Relaxed structures from a DFT study of randomly placed Pt atoms on Ni sites in NiAl (Pm-3m); 6.1 per 100 lattice sites, or 12% of the Ni sites

They can include metastable forms, forms that only their symmetry keeps from distorting, and reference structures, such as a clean host or a free molecule. Many lattices were held, and may come from another functional. Learned potentials proposed many of the starting structures, and made any amorphous part.

A periodic cell (106 Al, 93 Ni and 13 Pt atoms), relaxed in PBEsol with the lattice free:
212
Lattice="-0.0006 -11.5737 5.7798 2.8806 -5.7812 -11.5484 14.4568 2.8979 2.897" pbc="T T T"
Al 4.356 -7.218 -10.049
Ni 2.819 -5.818 -8.651
Ni 8.721 -5.833 -8.67
Ni 11.556 -5.807 -8.66
Ni 2.825 -8.702 -8.631
Ni 5.777 -8.686 -8.628
Ni 5.792 -5.804 -8.645
Ni 17.305 -2.932 -8.618
Al 4.256 -7.284 -7.257
Al 7.284 -7.279 -7.258
Al 4.235 -4.355 -7.305
Al 7.318 -4.346 -7.301
Al 4.326 -12.91 -7.185
Al 4.313 -10.109 -7.184
Al 7.242 -10.102 -7.193
Al 10.146 -7.24 -7.212
Al 13.008 -7.238 -7.219
Al 10.136 -4.354 -7.224
Al 12.962 -4.406 -7.167
Al 15.852 -4.358 -7.11
Ni 2.884 -14.451 -5.756
Pt 5.757 -14.485 -5.758
Ni 8.698 -11.532 -5.754
Ni 11.574 -11.524 -5.763
Ni 2.848 -8.68 -5.766
Ni 8.704 -8.662 -5.778
Ni 11.593 -8.655 -5.773
Ni 5.763 -8.647 -5.787
Ni 2.858 -5.793 -5.79
Pt 5.762 -5.824 -5.808
Ni 8.698 -5.807 -5.796
Ni 11.578 -5.827 -5.763
Ni 2.883 -2.899 -5.79
Pt 5.745 -2.911 -5.804
Ni 8.69 -2.912 -5.787
Ni 11.597 -2.928 -5.769
Ni 2.858 -11.538 -5.747
Ni 5.774 -11.525 -5.725
Ni 14.418 -8.686 -5.739
Ni 17.281 -8.65 -5.722
Ni 14.425 -5.809 -5.734
Ni 14.416 -2.873 -5.747
Al 10.171 -13.046 -4.36
Al 7.206 -10.059 -4.371
Al 10.179 -10.053 -4.361
Al 10.165 -4.394 -4.375
Al 1.426 -4.339 -4.359
Al 10.191 -1.447 -4.409
Al 4.275 -15.975 -4.288
Al 7.271 -15.958 -4.273
Al 4.285 -12.959 -4.29
Al 7.235 -13.008 -4.32
Al 12.962 -12.955 -4.343
Al 4.318 -10.1 -4.329
Al 12.999 -10.106 -4.295
Al 4.278 -7.27 -4.313
Al 7.286 -7.266 -4.3
Al 10.126 -7.231 -4.319
Al 13 -7.232 -4.307
Al 15.862 -7.225 -4.292
Al 7.273 -4.397 -4.322
Al 4.25 -4.349 -4.274
Al 13.004 -4.344 -4.313
Al 15.855 -4.338 -4.301
Al 12.999 -1.437 -4.318
Al 15.869 -1.439 -4.32
Al 15.832 -10.072 -4.243
Ni 5.759 -14.477 -2.896
Ni 11.576 -14.479 -2.877
Pt 14.41 -14.48 -2.85
Ni 2.874 -14.448 -2.909
Ni 8.717 -14.448 -2.902
Ni 14.424 -11.566 -2.85
Ni 2.834 -11.535 -2.907
Ni 5.808 -11.547 -2.908
Pt 8.718 -11.524 -2.887
Ni 11.554 -11.543 -2.865
Ni 2.865 -8.669 -2.897
Ni 5.795 -8.67 -2.916
Ni 8.697 -8.679 -2.863
Ni 11.574 -8.65 -2.865
Ni 2.866 -5.805 -2.901
Ni 5.8 -5.788 -2.923
Ni 8.697 -5.799 -2.866
Ni 11.563 -5.791 -2.884
Ni 14.428 -5.78 -2.872
Ni 2.883 -2.877 -2.879
Ni 5.803 -2.886 -2.916
Pt 8.692 -2.898 -2.883
Ni 11.556 -2.9 -2.895
Ni 14.43 -2.886 -2.881
Ni 14.418 -8.649 -2.846
Al 4.287 -12.969 -1.506
Al 7.239 -13.019 -1.463
Al 1.411 -10.106 -1.527
Al 4.366 -10.146 -1.501
Al 1.344 -7.222 -1.515
Al 4.406 -7.217 -1.526
Al 1.422 -4.329 -1.548
Al 4.388 -4.289 -1.493
Al 12.994 -4.332 -1.453
Al 1.467 -1.425 -1.465
Al 12.996 -1.442 -1.461
Al 10.167 -13.067 -1.411
Al 12.957 -12.971 -1.388
Al 15.911 -12.975 -1.391
Al 7.19 -10.062 -1.41
Al 10.171 -10.052 -1.392
Al 13.001 -10.107 -1.43
Al 15.871 -10.11 -1.433
Al 7.231 -7.22 -1.443
Al 10.128 -7.219 -1.433
Al 12.997 -7.213 -1.432
Al 15.865 -7.211 -1.435
Al 7.193 -4.385 -1.406
Al 10.164 -4.383 -1.408
Al 15.874 -4.327 -1.449
Al 4.346 -1.47 -1.425
Al 7.16 -1.466 -1.367
Al 10.197 -1.456 -1.369
Ni 2.876 -11.584 -0.037
Ni 5.764 -11.568 -0.046
Ni 8.707 -11.564 -0.029
Ni 14.435 -11.562 0.012
Ni 11.549 -11.544 -0.002
Pt 2.89 -8.675 -0.003
Ni 14.419 -8.678 0.005
Ni 5.752 -8.623 0.01
Ni 8.679 -8.643 -0.002
Ni 11.59 -8.628 0.015
Ni 5.768 -5.779 0.018
Ni 8.694 -5.778 -0.006
Ni 11.57 -5.773 0.014
Ni 14.415 -5.765 -0.027
Pt 2.887 -5.733 -0.03
Ni 2.889 -2.903 0.009
Ni 5.785 -2.92 0.036
Ni 8.684 -2.911 -0.003
Ni 11.572 -2.927 0.007
Ni 14.417 -2.879 -0.033
Ni 2.906 -0.043 0.045
Ni 5.787 -0.025 0.05
Ni 8.684 -0.041 0.012
Ni 11.559 -0.012 0.018
Ni 14.43 -0.008 -0.029
Al 7.231 -10.115 1.35
Al 7.207 -12.971 1.388
Al 4.342 -10.206 1.449
Al 12.963 -10.155 1.419
Al 15.918 -10.158 1.41
Al 10.147 -10.06 1.412
Al 7.271 -7.181 1.418
Al 12.975 -7.166 1.43
Al 7.252 -4.342 1.447
Al 10.116 -4.339 1.447
Al 7.255 -1.473 1.449
Al 12.96 -1.489 1.41
Al 10.079 1.392 1.416
Al 12.995 1.444 1.373
Al 1.47 -13.066 1.471
Al 4.299 -12.985 1.472
Al 1.494 -10.164 1.51
Al 1.415 -7.164 1.497
Al 4.363 -7.169 1.511
Al 10.115 -7.217 1.458
Al 4.383 -4.296 1.506
Al 13.006 -4.332 1.461
Al 4.346 -1.475 1.462
Al 10.117 -1.464 1.452
Al 7.249 1.438 1.455
Al 1.432 -4.334 1.553
Ni 2.895 -11.596 2.911
Ni 5.812 -11.598 2.902
Ni 11.543 -11.565 2.89
Ni 14.44 -11.561 2.887
Pt 8.688 -11.541 2.908
Ni 2.909 -8.663 2.941
Pt 5.806 -8.693 2.926
Ni 8.672 -8.668 2.9
Ni 11.56 -8.666 2.873
Pt 14.447 -8.672 2.902
Ni 5.834 -5.751 2.916
Ni 8.683 -5.767 2.897
Ni 11.539 -5.766 2.892
Ni 14.452 -5.766 2.919
Ni 2.912 -5.747 2.936
Ni 5.842 -2.9 2.896
Ni 8.689 -2.898 2.892
Ni 11.535 -2.894 2.875
Ni 14.445 -2.861 2.9
Ni 11.554 -0.015 2.887
Pt 14.438 -0.007 2.908
Al 10.115 -7.214 4.334
Al 12.91 -7.212 4.344
Al 7.259 -4.323 4.342
Al 10.122 -4.33 4.34
Al 12.959 -4.288 4.302
Al 1.425 -10.233 4.362
Al 4.344 -10.229 4.359
Al 12.95 -10.16 4.364
Al 10.164 -10.071 4.376
Al 7.286 -7.183 4.388
Al 4.354 -7.132 4.37
Al 12.942 -1.491 4.382
Al 7.241 -10.131 4.452
Ni 5.781 -8.671 5.802
Ni 8.714 -8.678 5.787
Ni 14.416 -8.694 5.775
Ni 11.543 -8.642 5.802
Ni 11.545 -5.75 5.808
Pt 14.438 -5.765 5.814
Al 12.998 -7.23 7.263

A periodic cell (106 Al, 93 Ni and 13 Pt atoms), relaxed in PBEsol with the lattice free:
212
Lattice="-2.887 5.7763 -11.547 2.8893 -11.5485 -5.772 -14.4746 -2.8969 0.0055" pbc="T T T"
Ni -0.036 -5.772 -17.273
Al -13.015 -7.156 -15.898
Al -10.199 -7.164 -15.891
Al -7.167 -7.172 -15.894
Al -7.279 -4.4 -15.881
Al -4.242 -4.409 -15.868
Al -1.49 -4.272 -15.909
Al -4.317 -7.217 -15.849
Ni -11.629 -8.624 -14.408
Pt -8.686 -8.644 -14.418
Ni -8.676 -5.774 -14.429
Ni -5.761 -5.761 -14.408
Ni -2.86 -5.787 -14.395
Pt -0.02 -5.755 -14.416
Ni -14.518 -5.748 -14.436
Ni -11.596 -5.715 -14.433
Ni -14.513 -2.892 -14.442
Pt -11.592 -2.896 -14.437
Ni -8.653 -2.897 -14.448
Pt -5.755 -2.892 -14.405
Ni -2.888 -2.868 -14.414
Al -13.037 -10.195 -12.986
Al -4.319 -7.21 -12.975
Al -13.054 -7.096 -12.983
Al -10.153 -7.105 -12.988
Al -1.459 -1.426 -12.976
Al -4.326 1.442 -12.971
Al -1.471 -7.261 -12.934
Al -7.188 -7.166 -12.943
Al -10.086 -4.352 -12.936
Al -7.258 -4.366 -12.936
Al -4.282 -4.372 -12.924
Al -13.09 -4.348 -12.933
Al -1.488 -4.274 -12.928
Al -15.971 -1.488 -12.927
Al -13.087 -1.501 -12.926
Al -10.077 -1.503 -12.923
Al -7.21 -1.454 -12.88
Al -4.289 -1.401 -12.92
Al -7.167 1.477 -12.936
Pt -11.609 -8.635 -11.562
Ni -8.714 -8.63 -11.58
Ni -5.772 -8.638 -11.571
Ni -2.884 -8.668 -11.549
Ni 0.013 -8.678 -11.55
Ni -14.513 -5.75 -11.509
Ni -8.676 -5.776 -11.5
Ni -5.764 -5.771 -11.512
Ni -2.872 -5.793 -11.513
Ni 0.003 -5.762 -11.543
Ni -11.592 -5.733 -11.499
Ni -14.506 -2.903 -11.505
Ni -11.582 -2.912 -11.497
Ni -8.659 -2.909 -11.497
Ni -5.757 -2.909 -11.51
Ni -2.9 -2.866 -11.505
Ni -14.504 -0.019 -11.535
Pt -11.581 0.002 -11.514
Ni -8.649 0.01 -11.514
Ni -5.764 0.007 -11.511
Ni -2.896 0.005 -11.493
Ni -14.524 2.877 -11.506
Ni -11.58 2.887 -11.46
Ni -8.626 2.881 -11.505
Ni -5.76 2.869 -11.514
Ni -2.908 2.876 -11.521
Al -4.341 -10.052 -10.176
Al -7.261 -10.031 -10.186
Al -13.064 -10.154 -10.071
Al -10.145 -10.103 -10.113
Al -13.081 -7.16 -10.067
Al -10.105 -7.178 -10.063
Al -7.237 -7.224 -10.105
Al -4.328 -7.231 -10.105
Al -1.426 -7.231 -10.112
Al -13.043 -4.325 -10.077
Al -10.13 -4.331 -10.078
Al -7.217 -4.334 -10.088
Al -4.324 -4.336 -10.091
Al -1.445 -4.33 -10.102
Al -7.213 -1.45 -10.08
Al -4.344 -1.447 -10.078
Al -1.462 -1.434 -10.082
Al -15.909 1.392 -10.107
Al -13.135 1.444 -10.067
Al -7.209 1.442 -10.07
Al -4.337 1.436 -10.077
Al -1.457 1.447 -10.086
Al -10.026 1.451 -10.072
Al -4.372 4.284 -10.113
Al -13.072 -1.497 -10.044
Al -10.082 -1.492 -10.045
Ni -11.588 -11.572 -8.666
Pt -5.833 -11.568 -8.667
Ni -8.696 -8.654 -8.665
Ni -5.803 -8.665 -8.676
Ni -2.876 -8.677 -8.682
Ni 0.014 -8.685 -8.674
Ni -11.601 -8.645 -8.683
Ni -11.592 -5.769 -8.665
Ni -8.684 -5.783 -8.666
Ni -5.789 -5.784 -8.696
Ni -2.864 -5.797 -8.7
Ni 0.018 -5.758 -8.69
Ni -2.884 -2.893 -8.668
Ni -0.026 -2.864 -8.657
Ni -11.568 -0.017 -8.671
Ni -8.671 -0.003 -8.653
Ni -5.781 0 -8.651
Ni -2.889 0.01 -8.664
Ni -2.908 2.869 -8.653
Pt -8.726 -11.576 -8.649
Ni -14.501 -2.904 -8.638
Ni -11.586 -2.906 -8.644
Ni -8.665 -2.906 -8.646
Ni -5.769 -2.897 -8.649
Ni -14.49 -0.044 -8.64
Ni -8.641 2.908 -8.621
Ni -5.775 2.878 -8.634
Al -4.367 -7.188 -7.279
Al -1.39 -7.183 -7.296
Al -7.258 -4.389 -7.275
Al -4.276 -4.392 -7.282
Al -7.257 -1.414 -7.256
Al -4.29 -1.412 -7.259
Al -10.205 -13.047 -7.172
Al -13.028 -10.107 -7.241
Al -10.205 -10.057 -7.2
Al -4.382 -10.082 -7.197
Al -1.329 -10.127 -7.232
Al 1.455 -10.114 -7.224
Al -7.254 -10.025 -7.154
Al -13.034 -7.21 -7.238
Al -10.154 -7.217 -7.235
Al -7.239 -7.22 -7.233
Al -13.048 -4.344 -7.232
Al -10.147 -4.346 -7.236
Al -1.435 -4.337 -7.247
Al -13.031 -1.463 -7.22
Al -10.14 -1.454 -7.23
Al -1.456 -1.449 -7.228
Al -13.033 1.354 -7.218
Al -10.092 1.404 -7.182
Al -7.221 1.435 -7.208
Al -4.337 1.431 -7.21
Al -1.457 1.434 -7.219
Ni -8.684 -2.917 -5.853
Ni -11.621 -11.551 -5.794
Ni -5.802 -11.586 -5.793
Ni -2.849 -11.551 -5.794
Ni 0.035 -11.583 -5.779
Ni -8.717 -11.518 -5.802
Ni -8.73 -8.662 -5.787
Pt -2.84 -8.665 -5.803
Ni -11.626 -8.646 -5.786
Ni -5.773 -8.628 -5.768
Ni 0.012 -8.623 -5.795
Ni -11.61 -5.764 -5.799
Ni -8.701 -5.782 -5.82
Ni -5.78 -5.76 -5.808
Ni -2.851 -5.79 -5.809
Ni 0.007 -5.765 -5.828
Ni -14.51 -2.911 -5.815
Ni -11.612 -2.922 -5.815
Pt -5.755 -2.929 -5.797
Ni -2.854 -2.908 -5.822
Ni -0.012 -2.897 -5.806
Ni -14.481 -0.038 -5.759
Ni -11.586 -0.026 -5.777
Ni -8.687 -0.023 -5.772
Ni -5.77 -0.022 -5.775
Ni -2.87 -0.005 -5.786
Al -10.213 -10.131 -4.375
Al -7.2 -10.134 -4.372
Al -13.087 -7.256 -4.376
Al -10.156 -7.208 -4.415
Al -7.248 -7.209 -4.413
Al -4.349 -7.181 -4.374
Al -13.087 -4.312 -4.385
Al -10.112 -4.315 -4.378
Al -13.079 -1.508 -4.381
Al -10.158 -1.542 -4.423
Al -7.274 -1.504 -4.374
Al -4.285 1.463 -4.377
Al 1.43 -7.198 -4.338
Al -1.359 -7.135 -4.325
Al -7.334 -4.348 -4.33
Al -4.22 -4.347 -4.334
Al -1.43 -4.335 -4.339
Al -4.224 -1.467 -4.344
Al -1.43 -1.465 -4.348
Al -1.436 1.424 -4.337
Pt -11.616 -5.777 -2.882
Ni -8.709 -5.801 -2.855
Pt -5.785 -5.759 -2.858
Ni -2.86 -5.788 -2.851
Ni 0.008 -5.755 -2.86
Ni -14.48 -2.916 -2.896
Ni -11.619 -2.906 -2.902
Ni -8.715 -2.884 -2.89
Ni -5.756 -2.899 -2.903
Ni -2.849 -2.901 -2.881
Ni -0.005 -2.897 -2.885
Pt -5.751 -0.026 -2.897
Ni -2.829 -0.026 -2.895
Al -13.094 -4.306 -1.386
Al -10.152 -4.262 -1.428
Al -7.244 -4.245 -1.424
Al -10.16 -1.533 -1.357
Al -7.222 -1.527 -1.368
Al -4.273 -1.501 -1.405
Al -1.429 -1.46 -1.439

A periodic cell (106 Al, 93 Ni and 13 Pt atoms), relaxed in PBEsol with the lattice free:
212
Lattice="-0.0034 -5.7641 11.5648 -8.6744 8.6553 5.7895 -11.5558 -8.649 -2.8893" pbc="T T T"
Al -12.894 -7.179 -1.441
Al -10.155 -7.166 -1.396
Ni -11.542 -8.651 0.047
Ni -14.429 -5.738 0.011
Ni -8.735 -2.865 0.016
Ni -5.797 -2.89 0.003
Ni -8.736 -5.787 0.051
Ni -11.575 -5.746 0.065
Al -4.328 -1.42 1.31
Al -7.296 -4.355 1.423
Al -4.329 -4.403 1.391
Al -7.317 -1.422 1.383
Al -1.34 -1.419 1.371
Al -10.134 -7.209 1.475
Al -12.964 -7.144 1.519
Al -15.882 -4.314 1.466
Al -13.014 -4.298 1.476
Al -10.141 -4.295 1.479
Al -13.021 -1.434 1.47
Al -10.139 -1.413 1.471
Ni -8.692 -8.664 2.871
Ni -11.542 -8.629 2.922
Ni -8.707 -5.757 2.888
Ni -14.434 -5.731 2.941
Ni -11.557 -5.725 2.923
Ni -5.817 -5.749 2.88
Ni -17.316 -2.9 2.934
Ni -14.453 -2.882 2.923
Ni -11.581 -2.852 2.912
Pt -5.803 -2.891 2.892
Pt -2.839 -2.878 2.873
Ni -8.706 -2.843 2.894
Pt -17.338 -0.004 2.914
Ni -14.489 -0.018 2.943
Ni -11.571 -0.005 2.921
Ni -8.661 0.001 2.926
Pt -5.814 0.024 2.922
Pt -2.862 0.041 2.9
Ni -8.648 2.874 2.928
Ni -5.789 2.901 2.912
Al -12.997 -10.081 4.333
Al -10.11 -10.09 4.312
Al -13.002 -7.185 4.346
Al -10.123 -7.187 4.327
Al -7.282 -7.244 4.281
Al -10.138 -4.296 4.343
Al -7.339 -4.317 4.339
Al -10.102 4.309 4.349
Al -4.27 -4.355 4.364
Al -15.887 -4.319 4.369
Al -13.009 -4.299 4.357
Al -18.816 -1.484 4.402
Al -15.862 -1.484 4.412
Al -13.014 -1.435 4.364
Al -10.128 -1.43 4.357
Al -7.309 -1.442 4.44
Al -1.361 -1.435 4.427
Al -12.968 1.39 4.403
Al -10.112 1.436 4.354
Al -7.262 1.491 4.406
Al -4.328 1.541 4.429
Al -12.929 4.316 4.43
Al -7.208 4.32 4.354
Al -4.336 -1.43 4.488
Al -15.925 1.431 4.466
Ni -11.56 -11.536 5.722
Ni -11.546 -8.623 5.734
Ni -8.705 -8.644 5.746
Ni -14.44 -8.638 5.764
Ni -14.449 -5.765 5.791
Ni -8.713 -5.759 5.769
Pt -5.786 -5.765 5.776
Ni -11.585 -5.741 5.763
Ni -17.336 -2.888 5.813
Ni -14.435 -2.89 5.819
Ni -11.57 -2.872 5.791
Ni -8.71 -2.89 5.815
Ni -5.793 -2.91 5.809
Ni -2.871 -2.876 5.782
Ni -17.377 -0.011 5.823
Ni -14.452 0.002 5.824
Ni -11.543 -0.009 5.814
Ni -8.687 0.019 5.817
Ni -5.794 0.03 5.813
Ni -2.872 0.032 5.809
Ni -11.525 2.846 5.811
Ni -14.448 2.863 5.816
Ni -8.665 2.889 5.793
Ni -5.784 2.916 5.823
Ni -8.651 5.737 5.782
Ni -11.523 5.751 5.818
Al -10.148 -10.118 7.16
Al -12.947 -10.026 7.164
Al -15.892 -7.221 7.211
Al -13.007 -7.21 7.214
Al -10.173 -7.168 7.174
Al -7.296 -7.191 7.181
Al -15.897 -4.339 7.224
Al -13.011 -4.331 7.226
Al -10.141 -4.326 7.223
Al -1.469 -4.301 7.185
Al -18.788 -1.451 7.249
Al -15.906 -1.44 7.231
Al -13.007 -1.444 7.231
Al -10.12 -1.444 7.23
Al -7.225 -1.438 7.229
Al -4.335 -1.435 7.234
Al -15.924 1.449 7.248
Al -13.002 1.439 7.241
Al -10.103 1.439 7.242
Al -7.22 1.46 7.234
Al -4.334 1.457 7.241
Al -10.054 4.281 7.204
Al -7.214 4.333 7.249
Al -4.279 -7.158 7.285
Al -7.281 -4.292 7.265
Al -4.286 -4.286 7.272
Ni -17.322 -5.794 8.649
Ni -14.469 -5.801 8.642
Ni -14.479 -2.901 8.638
Ni -14.485 0.012 8.633
Ni -8.643 0.017 8.647
Ni -5.796 0.018 8.649
Ni -11.55 -11.486 8.652
Ni -8.661 -11.515 8.702
Ni -14.446 -8.652 8.659
Pt -8.717 -8.661 8.695
Ni -11.554 -8.64 8.66
Pt -5.786 -8.62 8.712
Ni -11.576 -5.774 8.652
Ni -8.689 -5.779 8.657
Ni -5.83 -5.757 8.667
Ni -2.85 -5.759 8.686
Ni -20.206 -2.9 8.697
Ni -17.321 -2.873 8.656
Ni -11.573 -2.893 8.662
Ni -8.675 -2.877 8.652
Ni -5.79 -2.876 8.662
Ni -2.869 -2.857 8.679
Ni -11.548 -0.015 8.654
Ni -11.529 2.886 8.668
Ni -8.636 2.891 8.665
Ni -5.78 2.883 8.678
Ni -8.671 5.749 8.709
Al -13.094 -1.445 10.021
Al -10.048 -1.441 10.028
Al -13.016 1.451 10.01
Al -15.891 -7.224 10.105
Al -13.009 -7.212 10.11
Al -13.059 -4.381 10.055
Al -10.094 -4.361 10.055
Al -18.721 -4.304 10.062
Al -15.894 -4.346 10.092
Al -7.245 -4.3 10.11
Al -4.373 -4.344 10.069
Al -1.416 -4.304 10.105
Al -15.9 -1.434 10.095
Al -7.231 -1.438 10.102
Al -4.372 -1.393 10.053
Al -7.215 1.432 10.113
Al -10.05 1.48 10.07
Al -7.213 4.315 10.126
Al -10.179 -10.123 10.18
Al -12.959 -10.028 10.168
Al -10.182 -7.16 10.162
Al -7.255 -7.116 10.2
Al -4.285 -7.15 10.163
Al -10.053 4.277 10.171
Al -7.287 -10.127 10.257
Ni -17.342 -5.795 11.544
Ni -14.456 -5.79 11.541
Ni -17.343 -2.882 11.504
Ni -14.44 -2.902 11.518
Pt -11.568 -2.918 11.544
Ni -8.707 -2.87 11.538
Ni -5.785 -2.851 11.529
Ni -14.457 0.019 11.54
Pt -11.563 0.012 11.518
Ni -5.77 -0.028 11.536
Ni -14.435 -8.641 11.565
Ni -11.568 -8.617 11.61
Ni -11.576 -5.759 11.574
Ni -8.716 -5.717 11.568
Ni -5.801 -5.709 11.568
Ni -2.852 -5.705 11.559
Pt -2.877 -2.83 11.552
Ni -8.67 -0.017 11.554
Ni -11.53 2.87 11.562
Ni -8.627 2.856 11.585
Al -15.906 -4.334 12.913
Al -15.935 -1.468 12.891
Al -15.857 -7.248 12.985
Al -13.028 -4.419 13.026
Al -7.277 -4.255 12.97
Al -4.382 -4.254 12.983
Al -18.759 -4.217 13.009
Al -13.019 -1.443 13.015
Al -7.227 -1.448 13.004
Al -10.099 1.425 13.02
Al -7.17 1.374 12.958
Al -10.093 -4.352 13.077
Al -10.053 -1.454 13.089
Al -4.373 -1.395 13.054
Ni -20.182 -5.738 14.436
Pt -14.482 -2.913 14.492
Ni -11.573 -2.896 14.48
Ni -11.545 -0.017 14.493
Ni -8.651 -0.014 14.47
Ni -5.781 -0.004 14.465
Pt -8.619 2.878 14.454
Al -7.208 1.348 15.917
Al -10.134 1.408 15.947
